Calculated properties

Crystal & Symmetry & Case & Functional & Remark & Result \\
\hline
corundum-type gallium sesquioxide & - & interstitial Li, q = +1, without phonon-carrier scattering, orientational average & PBEsol (partly with r²SCAN force constants) + T-matrix and Boltzmann transport & the same calculation in r2SCAN missed its lab check on dopants that give free carriers; the defect's scattering is probably a little low & number density of defects degrading the 300 K lattice thermal conductivity by 10% 1.7e+20 cm^-3 \\
zinc-blende boron monophosphide & F$\bar{4}$3m & Si incorporated on the P sublattice, defect charge -1, carrier-phonon scattering not included & r²SCAN + T-matrix and Boltzmann transport & this method missed its lab check on dopants that give free carriers; the change in the bonds probably reaches beyond the atoms calculated & number density of defects degrading the 300 K lattice thermal conductivity by 10% 1.9e+20 cm^-3 \\
α-Al2O3 & R-3c & P on Al's site, charge +2, no free-carrier scattering, averaged over directions & PBEsol (partly with r²SCAN force constants) + T-matrix and Boltzmann transport & the same calculation in r2SCAN missed its lab check on dopants that give free carriers; the defect's scattering is probably a little low & number density of defects degrading the 300 K lattice thermal conductivity by 10% 9.6e+19 cm^-3 \\
4H-carborundum & - & Be incorporated on the Si sublattice, 4H polytype, Si(h) site, q = -2, no phonon-carrier scattering, directionally averaged & r²SCAN + T-matrix and Boltzmann transport & this method missed its lab check on dopants that give free carriers; the defect's scattering is probably a little low; the change in the bonds probably reaches beyond the atoms calculated & number density of defects degrading the 300 K lattice thermal conductivity by 10% 3.6e+19 cm^-3; number density of defects degrading the 300 K lattice thermal conductivity by 50% 6.2e+20 cm^-3 \\
rhombohedral ZnInGaO$_4$ (IGZO) & R3m & Au incorporated on the Ga sublattice, direction-averaged, ordered cell, neutral charge state & r²SCAN + T-matrix and Boltzmann transport & this method missed its lab check; the real, disordered material conducts heat much less well & number density of defects degrading the 300 K lattice thermal conductivity by 10% 1.6e+19 cm^-3; number density of defects degrading the 300 K lattice thermal conductivity by 50% 3.7e+20 cm^-3 \\
GaAs (gallium monoarsenide) & - & P incorporated on the Ga sublattice, neutral charge state & r²SCAN + T-matrix and Boltzmann transport & this method missed its lab check & number density of defects degrading the 300 K lattice thermal conductivity by 10% 1.7e+18 cm^-3; number density of defects degrading the 300 K lattice thermal conductivity by 50% 4.6e+19 cm^-3 \\
GaP (gallium monophosphide) & - & In incorporated on the Ga sublattice, neutral charge state & r²SCAN + T-matrix and Boltzmann transport & this method missed its lab check & number density of defects degrading the 300 K lattice thermal conductivity by 10% 4.4e+18 cm^-3; number density of defects degrading the 300 K lattice thermal conductivity by 50% 9.6e+19 cm^-3 \\
Si (elemental silicon) & - & interstitial Pt, neutral charge state & HSE06 (partly with r²SCAN force constants) + T-matrix and Boltzmann transport & the same calculation in r2SCAN missed its lab check; from a small supercell, whose images affect the defect strongly; rough, as an atom is too loosely held to be harmonic & number density of defects degrading the 300 K lattice thermal conductivity by 10% 1.5e+18 cm^-3; number density of defects degrading the 300 K lattice thermal conductivity by 50% 3.6e+19 cm^-3 \\
AlAs (aluminium arsenide) & - & Fe incorporated on the Al sublattice, neutral charge state, spin magnetic moment 5 μ$_B$ & PBEsol (partly with r²SCAN force constants) + T-matrix and Boltzmann transport & the same calculation in r2SCAN missed its lab check; leaves out scattering by the defect's spin or reorientation & number density of defects degrading the 300 K lattice thermal conductivity by 10% 1.3e+19 cm^-3; number density of defects degrading the 300 K lattice thermal conductivity by 50% 1.8e+20 cm^-3 \\
C & Fd-3m & In on C's site, charge +1, 2 unpaired electrons, no free-carrier scattering & HSE06 (partly with r²SCAN force constants) + T-matrix and Boltzmann transport & the same calculation in r2SCAN missed its lab check on dopants that give free carriers; leaves out scattering by the defect's spin or reorientation; rough, as its spin state depends on the k-points & number density of defects degrading the 300 K lattice thermal conductivity by 10% 6.8e+17 cm^-3; number density of defects degrading the 300 K lattice thermal conductivity by 50% 1.1e+19 cm^-3 \\
AlN (aluminium nitride) & - & Re incorporated on the Al sublattice, q = +2, S = 2/2, without phonon–carrier scattering, orientational average & PBEsol (partly with r²SCAN force constants) + T-matrix and Boltzmann transport & the same calculation in r2SCAN missed its lab check on dopants that give free carriers; the defect's scattering is probably a little low; leaves out scattering by the defect's spin or reorientation & number density of defects degrading the 300 K lattice thermal conductivity by 10% 1.4e+18 cm^-3; number density of defects degrading the 300 K lattice thermal conductivity by 50% 3e+19 cm^-3 \\
zinc-blende Ge$_{0.5}$Si$_{0.5}$ & - & Zr incorporated on the Ge sublattice, modeled as ordered, uncharged defect, with off-centering of the zirconium atom & HSE06 (partly with r²SCAN force constants) + T-matrix and Boltzmann transport & the same calculation in r2SCAN missed its lab check; from a small supercell, whose images affect the defect strongly; the real, disordered material conducts heat much less well & number density of defects degrading the 300 K lattice thermal conductivity by 10% 2.2e+18 cm^-3; number density of defects degrading the 300 K lattice thermal conductivity by 50% 3.5e+19 cm^-3 \\
Ge (germanium) & - & substitutional Si dopant, neutral charge state & r²SCAN + T-matrix and Boltzmann transport & this method missed its lab check & number density of defects degrading the 300 K lattice thermal conductivity by 10% 8.3e+19 cm^-3 \\
BN & F-43m & vacancy on B's site, charge -3, no free-carrier scattering & HSE06 (partly with r²SCAN force constants) + T-matrix and Boltzmann transport & the same calculation in r2SCAN missed its lab check on dopants that give free carriers; the defect's scattering is probably a little low; a lower structure may have been missed; this charge state may not be the stable one & number density of defects degrading the 300 K lattice thermal conductivity by 10% 8.7e+18 cm^-3; number density of defects degrading the 300 K lattice thermal conductivity by 50% 1.2e+20 cm^-3 \\
zinc-blende InP & F-43m & interstitial O, neutral & r²SCAN + T-matrix and Boltzmann transport & this method missed its lab check; rough, as an atom is too loosely held to be harmonic & number density of defects degrading the 300 K lattice thermal conductivity by 10% 2.9e+18 cm^-3; number density of defects degrading the 300 K lattice thermal conductivity by 50% 5e+19 cm^-3 \\
wurtzite BeO & P63mc & H on O's site, charge +1, no free-carrier scattering, averaged over directions & HSE06 (partly with r²SCAN force constants) + T-matrix and Boltzmann transport & the same calculation in r2SCAN missed its lab check on dopants that give free carriers; the defect's scattering is probably a little low & number density of defects degrading the 300 K lattice thermal conductivity by 10% 9.8e+18 cm^-3; number density of defects degrading the 300 K lattice thermal conductivity by 50% 1.2e+20 cm^-3 \\
bixbyite diindium trioxide & Ia$\bar{3}$ & C incorporated on the O sublattice, net charge: -1, unpaired electrons: 1, free-carrier scattering omitted & PBEsol (partly with r²SCAN force constants) + T-matrix and Boltzmann transport & the same calculation in r2SCAN missed its lab check on dopants that give free carriers; the defect's scattering is probably a little low; leaves out scattering by the defect's spin or reorientation; the change in the bonds probably reaches beyond the atoms calculated & number density of defects degrading the 300 K lattice thermal conductivity by 10% 8.8e+19 cm^-3 \\
rutile tin(IV) oxide & P4$_2$/mnm & N incorporated on the O sublattice, q = -1, without phonon-carrier scattering, orientational average & PBEsol (partly with r²SCAN force constants) + T-matrix and Boltzmann transport & the same calculation in r2SCAN missed its lab check on dopants that give free carriers; the defect's scattering is probably a little low & number density of defects degrading the 300 K lattice thermal conductivity by 10% 1.9e+20 cm^-3 \\
beta-trisilicon tetranitride & P6$_3$/m & Mn incorporated on the Si sublattice, q = -2, S = 5/2, without phonon–carrier scattering, orientational average & r²SCAN + T-matrix and Boltzmann transport & this method missed its lab check on dopants that give free carriers; the defect's scattering is probably a little low; leaves out scattering by the defect's spin or reorientation; may not be converged in the phonon mesh; this method makes the pure crystal's conductivity far too high; a defect's relative effect may be much too large & number density of defects degrading the 300 K lattice thermal conductivity by 10% 2.7e+18 cm^-3; number density of defects degrading the 300 K lattice thermal conductivity by 50% 4.2e+19 cm^-3 \\
MgO (magnesium monoxide) & - & interstitial Fe, q = +2, 2S = 4, no scattering by free electrons or holes & PBEsol (partly with r²SCAN force constants) + T-matrix and Boltzmann transport & the same calculation in r2SCAN missed its lab check on dopants that give free carriers; the defect's scattering is probably a little low; leaves out scattering by the defect's spin or reorientation & number density of defects degrading the 300 K lattice thermal conductivity by 10% 1.2e+19 cm^-3; number density of defects degrading the 300 K lattice thermal conductivity by 50% 1.4e+20 cm^-3 \\
zinc-blende aluminum monophosphide & F$\bar{4}$3m & Mo incorporated on the Al sublattice, q = +1, 2S = 2, no scattering by free electrons or holes & r²SCAN + T-matrix and Boltzmann transport & this method missed its lab check on dopants that give free carriers; the defect's scattering is probably a little low; leaves out scattering by the defect's spin or reorientation & number density of defects degrading the 300 K lattice thermal conductivity by 10% 4.9e+18 cm^-3; number density of defects degrading the 300 K lattice thermal conductivity by 50% 7.7e+19 cm^-3 \\
cubic boron monoarsenide & F$\bar{4}$3m & Sb incorporated on the As sublattice, neutral charge state & PBEsol (partly with r²SCAN force constants) + T-matrix and Boltzmann transport & the same calculation in r2SCAN missed its lab check & number density of defects degrading the 300 K lattice thermal conductivity by 10% 1.2e+18 cm^-3; number density of defects degrading the 300 K lattice thermal conductivity by 50% 1.3e+19 cm^-3 \\
InN (indium mononitride) & - & As incorporated on the In sublattice, q = +2, without phonon-carrier scattering, orientational average & PBEsol (partly with r²SCAN force constants) + T-matrix and Boltzmann transport & the same calculation in r2SCAN missed its lab check on dopants that give free carriers; the defect's scattering is probably a little low; the host's gap nearly or wholly closes in this functional & number density of defects degrading the 300 K lattice thermal conductivity by 10% 6.7e+18 cm^-3; number density of defects degrading the 300 K lattice thermal conductivity by 50% 1.3e+20 cm^-3 \\